Simulation summary

SnCuO$_2$ [No. 99] was studied in LDA, where its E$_{form}$ equals -0.92 eV per atom.
Nb$_2$SSe$_2$Te [No. 156] was studied in LDA, where its E$_{form}$ equals -0.87 eV per atom.
A nanosheet of GeSb$_2$S$_2$Te$_2$ was studied in rSCAN, where its theoretical energy gap equals 0.29 eV.
Within GGA-PBEsol, HfSiO4 [C2] (at 4 GPa) is found to have a lattice parameter a of 5.571 Å, a b-axis length of 9.271 Å, a cell parameter along the c axis of 6.441 Å, a density of 5.421 g/cm³, a mean nearest-neighbour distance of 1.705 Å and a mean distance d$_{avg}$ of the 4 nearest atoms from the Hf site of 2.005 Å. Measurements on HfSiO4 (hafnon, zircon type, I41/amd) at ambient pressure find a density of 7 g/cm³.